As2 Mn4 P1 Sb1 [Cm, #8] by GGA-PBEsol -> net spin moment 0.76 Bohr magnetons per atom
NbVCrCo [I4/mmm] by r2SCAN+rVV10 (remark: doubtful) -> net spin moment 0.29 Bohr magnetons per atom
B2 Fe1 Mn1 W1 [Cmmm, #65] by TM -> net spin moment 0.52 Bohr magnetons per atom
(010) Fe2 Pd5 Pt2 surface [C2/m, #12], 5.7 Å thick film by HSE (remark: doubtful: the cells may be in different spin or electronic states, so their differences needn't come from the stated change) -> net spin moment 1.05 Bohr magnetons per atom
(101) Fe1 Rh4 surface [I4/mmm, #139], 7.9 Å thick film by r²SCAN (remark: not the ground state; doubtful) -> net spin moment 0.68 Bohr magnetons per atom
CaLa2Ir, (11-20) film, about 8 Å thick (on the ordered crystal's own axes), with Y for the outermost Ca by HISS -> net spin moment 0.19 Bohr magnetons per atom
Gd1 In1 O3 [Pnma, #62] by HSE -> net spin moment 1.40 Bohr magnetons per atom
Sn2 Ta1 Te8 V1 [P2/m, #10] by HSE06+D3(BJ) -> net spin moment 0.12 Bohr magnetons per atom
(100) Fe2 Lu1 Si2 surface [I4/mmm, #139], 7.7 Å thick film by HSE12s -> net spin moment 1.08 Bohr magnetons per atom
O4 Ta1 Tb1 [C2/c, #15] by GGA-PBEsol -> net spin moment 1.00 Bohr magnetons per atom
Co4 Cr2 Rh1 V1 [I4/mmm, #139] by GGA-PBEsol -> net spin moment 0.06 Bohr magnetons per atom
(001) Co5 Mo1 Pt6 surface [Immm, #71], 5.7 Å thick film by r²SCAN (remark: doubtful) -> net spin moment 0.85 Bohr magnetons per atom
(110) Co1 Ru3 V4 surface [P4/mmm, #123], 8.4 Å thick film by GGA-PBEsol -> net spin moment 0.04 Bohr magnetons per atom
MnRu2Sb [Fm-3m] by LDA -> net spin moment 1.00 Bohr magnetons per atom
(110) Cr1 Ga2 Ir1 surface [Fm-3m, #225], 4.3 Å thick film by GGA-PBEsol -> net spin moment 0.98 Bohr magnetons per atom
Co1 Rh1 W1 [Imm2, #44] by GGA-PBEsol -> net spin moment 0.20 Bohr magnetons per atom
Pd5Ni4 [Immm], (010) surface, 8.0 Å film by r²SCAN -> net spin moment 0.61 Bohr magnetons per atom
(001) Co3 Fe1 Ge1 surface [Cmcm, #63], 5.9 Å thick film by r2SCAN+rVV10 -> net spin moment 1.59 Bohr magnetons per atom
(010) Co2 Fe1 Sb2 Sc1 surface [Pmn21, #31], 8.2 Å thick film by BEEF-vdW -> net spin moment 0.52 Bohr magnetons per atom
(110) Co2 Ga1 V1 surface [Fm-3m, #225], 4.0 Å thick film by LDA -> net spin moment 0.00 Bohr magnetons per atom
In2MnZr2Se6 [C2/m], (010) surface, 11.3 Å film by r²SCAN -> net spin moment 0.45 Bohr magnetons per atom
(11-20) Co3 Fe2 Ni2 surface [R3m, #160], 4.9 Å thick film by GGA-PBEsol -> net spin moment 1.73 Bohr magnetons per atom
Cr1 S5 Se1 Ta2 [Cm, #8], atomically thin sheet, 1L by r2SCAN+D3(BJ) -> net spin moment 0.22 Bohr magnetons per atom
Zr2ScIr6Co3 [C2/m] by BEEF-vdW -> net spin moment 0.09 Bohr magnetons per atom
As1 Pr1 Te1 [Pnma, #62] by GGA-PBEsol -> net spin moment 0.67 Bohr magnetons per atom
Co1 Cu3 [R-3m, #166] by TM -> net spin moment 0.39 Bohr magnetons per atom
(110) Cr1 Pd4 surface [I4/m, #87], 8.6 Å thick film by MVS (remark: not the ground state) -> net spin moment 0.70 Bohr magnetons per atom
Rb2NaMnF6 [I4/mmm], (100) surface, 8.8 Å film by r²SCAN -> net spin moment 0.40 Bohr magnetons per atom
(110) Co1 Mn1 Rh1 Zn1 surface [F-43m, #216], 8.2 Å thick film by GGA-PBEsol (remark: doubtful) -> net spin moment 0.81 Bohr magnetons per atom
Cr3Fe3GeAs2 [P-62m], (10-10) surface, 10.2 Å film by HSE -> net spin moment 1.97 Bohr magnetons per atom
Cs2 Cu1 I6 Mn1 [I4/mmm, #139] by LDA+U -> net spin moment 0.40 Bohr magnetons per atom
B2 Co1 Fe1 [Amm2, #38] by GGA-PBEsol -> net spin moment 0.16 Bohr magnetons per atom